Calculations on Cr1 Ta7 (Cmmm) with r²SCAN yield a mass per unit volume of 15.86 g cm⁻³, an average nearest-neighbor distance of 2.770 angstrom, a length of lattice vector a of 6.532 angstrom, a b of 13.05 angstrom, a c of 3.239 angstrom and a mean distance between the chromium site and the 8 closest atoms of 2.727 angstrom.
With r²SCAN, we obtain for In1 Ni1 Pd1 Sc1 (F-43m) a mass per unit volume of 8.262 g cm⁻³, an average nearest-neighbor distance of 2.768 angstrom, a length of lattice vector a of 6.392 angstrom and a mean distance between the palladium site and the 8 closest atoms of 2.768 angstrom.
With HSE, we obtain for Mg1 S2 Se2 Te2 Zn5 (C2) a mass per unit volume of 4.701 g cm⁻³, an average nearest-neighbor distance of 2.468 angstrom, a length of lattice vector a of 5.822 angstrom, a b of 17.26 angstrom, a c of 5.823 angstrom and a conventional unit-cell parameter β of 90.12 degrees.
Calculations on Al1 Ga1 N2 Sc4 (P-6m2) with GGA-PBEsol yield a mass per unit volume of 4.051 g cm⁻³, an average nearest-neighbor distance of 2.397 angstrom, a length of lattice vector a of 3.182 angstrom, a c of 14.23 angstrom and a mean distance between the aluminum site and the 12 closest atoms of 3.102 angstrom.
With GGA-PBEsol, we obtain for Ba3STe2 (I4/mmm) a mass per unit volume of 4.999 g cm⁻³, an average nearest-neighbor distance of 3.290 angstrom, a length of lattice vector a of 4.798 angstrom, a c of 20.18 angstrom and a mean distance between the barium site and the 6 closest atoms of 3.386 angstrom.
With r²SCAN, we obtain for Al3 As1 In1 P3 (P3m1) a mass per unit volume of 3.375 g cm⁻³, an average nearest-neighbor distance of 2.407 angstrom, a length of lattice vector a of 3.972 angstrom, a c of 13.09 angstrom and a mean distance between the arsenic site and the 4 closest atoms of 2.448 angstrom.
With r2SCAN+rVV10, we obtain for Ge1 O1 S1 (Cm) a mass per unit volume of 4.310 g cm⁻³, an average nearest-neighbor distance of 2.062 angstrom, a length of lattice vector a of 22.22 angstrom, a b of 3.174 angstrom, a c of 5.283 angstrom and a conventional unit-cell parameter β of 93.14 degrees.
Calculations on Ag4 Ba1 Ca1 Si4 (Cmmm) with r²SCAN yield a mass per unit volume of 5.851 g cm⁻³, an average nearest-neighbor distance of 2.649 angstrom, a length of lattice vector a of 6.260 angstrom, a b of 10.48 angstrom, a c of 6.236 angstrom and a mean distance between the silver site and the 4 closest atoms of 2.644 angstrom.
With r²SCAN, we obtain for Y4PSb3 (Cmmm) a mass per unit volume of 5.551 g cm⁻³, an average nearest-neighbor distance of 2.991 angstrom, a length of lattice vector a of 8.632 angstrom, a b of 12.17 angstrom, a c of 4.283 angstrom and a mean distance between the yttrium site and the 6 closest atoms of 3.042 angstrom.
Calculations on Ga1 S3 Sb1 (R3c) with r²SCAN yield a mass per unit volume of 4.228 g cm⁻³, an average nearest-neighbor distance of 2.393 angstrom, a length of lattice vector a of 6.709 angstrom, a c of 17.39 angstrom and a mean interatomic distance between gallium and its 6 nearest neighbouring atoms of 2.527 angstrom.
Calculations on In4 P3 Sb1 (R3m) with r²SCAN yield a mass per unit volume of 5.002 g cm⁻³, an average nearest-neighbor distance of 2.587 angstrom, a length of lattice vector a of 4.286 angstrom, a c of 42.19 angstrom and a mean distance between the phosphorus site and the 4 closest atoms of 2.590 angstrom.
Calculations on Au1 La1 Y1 Zn1 (F-43m) with GGA-PBEsol yield a mass per unit volume of 8.476 g cm⁻³, an average nearest-neighbor distance of 3.148 angstrom, a length of lattice vector a of 7.269 angstrom and a mean distance between the gold site and the 8 closest atoms of 3.148 angstrom.
With r²SCAN, we obtain for As2 Ge1 Mg1 O8 (C2/m) a mass per unit volume of 4.601 g cm⁻³, an average nearest-neighbor distance of 1.720 angstrom, a length of lattice vector a of 7.917 angstrom, a b of 5.366 angstrom, a c of 6.369 angstrom and a conventional unit-cell parameter β of 91.20 degrees.
Calculations on Sr2Rh (Fm-3m) with r²SCAN yield a mass per unit volume of 4.758 g cm⁻³, an average nearest-neighbor distance of 3.159 angstrom, a length of lattice vector a of 7.296 angstrom and a mean distance between the rhodium site and the 8 closest atoms of 3.159 angstrom.
With HSE, we obtain for Cs2 Hg1 Pb1 Se4 (I-4) a mass per unit volume of 5.386 g cm⁻³, an average nearest-neighbor distance of 2.902 angstrom, a length of lattice vector a of 8.144 angstrom, a c of 9.200 angstrom and a mean distance between the lead site and the 4 closest atoms of 2.637 angstrom.
Calculations on Cl1 Mg1 O6 Tl1 (P312) with r²SCAN yield a mass per unit volume of 6.108 g cm⁻³, an average nearest-neighbor distance of 1.786 angstrom, a length of lattice vector a of 4.957 angstrom, a c of 4.601 angstrom and a mean distance between the chlorine site and the 6 closest atoms of 1.684 angstrom.
With r²SCAN, we obtain for Au1 Hf1 In1 (F-43m) (biaxial ε_∥ = +1%, (001) plane) a mass per unit volume of 12.17 g cm⁻³, an average nearest-neighbor distance of 2.790 angstrom, a minimum first-shell distance around Au of 2.790 angstrom, a longest Au–X distance (X = first-shell neighbor) of 2.790 angstrom and a lattice strain perpendicular to the (001) planes of -0.991 %.
With HSE, we obtain for Hg2 Pb2 Te7 Zn3 (R3m) a mass per unit volume of 6.353 g cm⁻³, an average nearest-neighbor distance of 2.799 angstrom, a length of lattice vector a of 4.508 angstrom, a c of 84.86 angstrom and a mean distance between the lead site and the 4 closest atoms of 3.153 angstrom.
With HSE, we obtain for Br4 Rb2 Te1 (I4/mmm) a mass per unit volume of 3.548 g cm⁻³, an average nearest-neighbor distance of 3.004 angstrom, a length of lattice vector a of 7.944 angstrom, a c of 9.168 angstrom and a mean distance between the tellurium site and the 4 closest atoms of 2.755 angstrom.
With GGA-PBEsol, we obtain for Al3 As2 Bi1 (P3m1) a mass per unit volume of 4.749 g cm⁻³, an average nearest-neighbor distance of 2.503 angstrom, a length of lattice vector a of 4.162 angstrom, a c of 10.25 angstrom and a mean distance between the bismuth site and the 4 closest atoms of 2.665 angstrom.
Calculations on strontium arsenide (P-3m1) with GGA-PBEsol yield a mass per unit volume of 4.322 g cm⁻³, an average nearest-neighbor distance of 3.135 angstrom, a length of lattice vector a of 5.212 angstrom, a c of 6.741 angstrom and an average distance from the Sr site to its first coordination shell of 3.348 angstrom.
With r²SCAN, we obtain for Au2 In1 Zn3 (P-4m2) a mass per unit volume of 10.01 g cm⁻³, an average nearest-neighbor distance of 2.651 angstrom, a length of lattice vector a of 4.421 angstrom, a c of 5.981 angstrom and an average distance from the Zn site to its first coordination shell of 2.795 angstrom.
Calculations on Al1 Mg1 Zn1 (Cmcm) with r²SCAN yield a mass per unit volume of 3.624 g cm⁻³, an average nearest-neighbor distance of 2.684 angstrom, a length of lattice vector a of 4.102 angstrom, a b of 9.675 angstrom, a c of 5.388 angstrom and a mean distance between the zinc site and the 11 closest atoms of 2.849 angstrom.
With r²SCAN, we obtain for Cu2 Ga1 O4 Sc1 (P-3m1) a mass per unit volume of 5.375 g cm⁻³, an average nearest-neighbor distance of 1.888 angstrom, a length of lattice vector a of 3.092 angstrom, a c of 11.41 angstrom and a mean distance between the gallium site and the 6 closest atoms of 2.029 angstrom.
Calculations on Br1 I2 In1 Pb1 (Cm) with r²SCAN yield a mass per unit volume of 5.208 g cm⁻³, an average nearest-neighbor distance of 3.112 angstrom, a length of lattice vector a of 15.07 angstrom, a b of 4.638 angstrom, a c of 12.40 angstrom and a conventional unit-cell parameter β of 105.3 degrees.
With r²SCAN, we obtain for SrCaAg4 (Cm) a mass per unit volume of 6.369 g cm⁻³, an average nearest-neighbor distance of 2.932 angstrom, a mean interatomic distance between calcium and its 16 nearest neighbouring atoms of 3.507 angstrom and a mean interatomic distance between strontium and its 16 nearest neighbouring atoms of 3.517 angstrom.
With r²SCAN, we obtain for Pd1 Rh1 Sc2 (P4/mmm) a mass per unit volume of 7.220 g cm⁻³, an average nearest-neighbor distance of 2.803 angstrom, a length of lattice vector a of 3.189 angstrom, a c of 6.765 angstrom and a mean distance between the rhodium site and the 8 closest atoms of 2.786 angstrom.
With GGA-PBEsol, we obtain for hexagonal close-packed barium (relaxed from Cmcm) a mass per unit volume of 3.953 g cm⁻³, an average nearest-neighbor distance of 4.336 angstrom, a length of lattice vector a of 4.338 angstrom, a c of 7.078 angstrom and a minimum distance from Ba to any other atom of 4.336 angstrom. Experimentally, Ba (Im-3m) has a density of 3.59 g/cm³.
With r²SCAN, we obtain for Ag1 F4 P1 (P4/mmm) a mass per unit volume of 4.784 g cm⁻³, an average nearest-neighbor distance of 2.202 angstrom, a length of lattice vector a of 3.559 angstrom, a c of 5.889 angstrom and a mean distance between the phosphorus site and the 8 closest atoms of 2.144 angstrom.
With r²SCAN, we obtain for Cu2In2Sn (P-3m1) a mass per unit volume of 7.862 g cm⁻³, an average nearest-neighbor distance of 2.745 angstrom, a length of lattice vector a of 4.415 angstrom, a c of 5.949 angstrom and a mean distance between the copper site and the 11 closest atoms of 2.953 angstrom.
With GGA-PBEsol, we obtain for Cd6 S2 Se1 Te3 (C2) a mass per unit volume of 6.934 g cm⁻³, an average nearest-neighbor distance of 2.715 angstrom, a length of lattice vector a of 7.027 angstrom, a b of 12.41 angstrom, a c of 7.045 angstrom and a conventional unit-cell parameter β of 110.6 degrees.
Calculations on ZrRh2Ag (P4/mmm) with r²SCAN yield a mass per unit volume of 10.53 g cm⁻³, an average nearest-neighbor distance of 2.787 angstrom, a length of lattice vector a of 4.128 angstrom, a c of 3.746 angstrom and a mean distance between the silver site and the 12 closest atoms of 2.831 angstrom.